OH-terminated α-cristobalite SiO₂(101) with 4.9 single Si-OH groups per nm², band of the Si-O stretch of OH bonded to Mo and Si (mixed with the bend of OH bonded to Si; motion of the slab's own bonds; 2 modes per cell) at the reacting site after the step Mo(CO)6 → Mo(CO)5* + CO, 1.6 nm² cell by rev-vdW-DF2 (remark: the product may have lower forms) -> mean length of the stretching bonds 1.665 Å
AlN(10-10) fully covered with Al–NH₂ and N–H groups (one adsorbate per top-layer Al or N), band of the antisymmetric N-H stretch of weakly hydrogen-bonded NH2 bonded to Al (2 modes per cell) at the reacting site after the step N-H* + N-Hf(NH2)3* → (N)2Hf(NH2)2* + NH3 (earlier: HfCl4 binds at N-H and loses Cl as HCl, then NH3 replaces the grafted group's Cl with NH2, releasing HCl (three times)), 0.9 nm² cell by r2SCAN+rVV10 (remark: the product may have lower forms) -> mean length of the stretching bonds 1.012 Å, Cartesian force constant between the bond's two atoms (along the bond) 41.6 eV/Å², hydrogen-bond length from H to N 2.43 Å
(2×1)-reconstructed Ge(100) surface with each dimer capped by one SH and one H and all SH on the same side of the row, band of the Ge-S stretch of SH bonded to Ge (2 modes per cell) at the reacting site after the step S-H* + Hf(NMe2)4 → S-Hf(NMe2)3* + HNMe2, 1.3 nm² cell by DFT (PBEsol) (remark: the product may have lower forms) -> mean length of the stretching bonds 2.248 Å
Si(100)-(2×1):Cl with one Cl bonded to each Si of every dimer, band of the Si-Cl stretch of Cl bonded to Si (the higher in wavenumber of 2 such; one mode per cell), 1.2 nm² cell by rev-vdW-DF2 -> mean length of the stretching bonds 2.074 Å
uncovered (110) face of molybdenum, band of the symmetric Mo-O stretch of OH bonded to three Mo (one mode per cell) at the reacting site after the step H2O → OH* + H* (H2O dissociates at a bond to H), 1.1 nm² cell by rev-vdW-DF2 (remark: the product may have lower forms) -> mean length of the stretching bonds 2.180 Å
hydroxylated monoclinic HfO2(-111), with 2.3 terminal OH and 2.3 bridging OH per nm², band of the symmetric Mo-O stretch of O bonded to Hf and Mo (one mode per cell) at the reacting site before the step O-H* + O-MoO2Cl* → (O)2MoO2* + HCl (earlier: MoO2Cl2 binds at O-H and loses Cl as HCl), 1.3 nm² cell by DFT (PBEsol) (remark: other bonds also changed, which the equation doesn't show) -> mean length of the stretching bonds 1.763 Å
β-Si3N4(0001) with 6.0 OH and 6.0 NH per nm², band of the symmetric N-C stretch of CH3 bonded to N (3 modes per cell) at the reacting site after the step O-H* + Hf(NMe2)4 → O-Hf(NMe2)3* + HNMe2, 1.5 nm² cell by r2SCAN+rVV10 (remark: the product may have lower forms) -> mean length of the stretching bonds 1.452 Å, Cartesian force constant between the bond's two atoms (along the bond) 20.2 eV/Å², share of the named motion in the band 69 %
amorphous InGaZnO₄ slab bearing 6.9 OH per square nanometer of surface, band of the Si-H stretch of SiH3 bonded to O (the 2nd highest in wavenumber of 3 such; one mode per cell) at the reacting site before the step O-SiH3* + H2O → O-SiH2(OH)* + H2 (earlier: SiH3(NiPr2) binds at O-H and loses NiPr2 as HNiPr2), 1.2 nm² cell by r2SCAN+rVV10 (remark: one small patch, and a learned potential made the glass) -> mean length of the stretching bonds 1.493 Å, Cartesian force constant between the bond's two atoms (along the bond) 15.6 eV/Å²
uncovered (0001) face of ruthenium, band of the C-C stretch of CH bonded to two C and Ru (mixed with the bend of CH bonded to two C and Ru; the 4th highest in wavenumber of 4 such; one mode per cell) at the reacting site after the step C5H5* → C5H4* + H* (earlier: Cp is adsorbed alone), 1.0 nm² cell by rev-vdW-DF2 (remark: the product may have lower forms) -> mean length of the stretching bonds 1.478 Å
uncovered (111) face of iridium, band of the C-H stretch of CH2 bonded to C and Ir (mixed with the antisymmetric C-H stretch of CH3 bonded to C; the higher in wavenumber of 2 such; one mode per cell) at the reacting site after the step ZnEt* → Zn* + Et* (earlier: ZnEt2 dissociates at its bond to Et), 1.0 nm² cell by r2SCAN+rVV10 (remark: the product may have lower forms) -> mean length of the stretching bonds 1.096 Å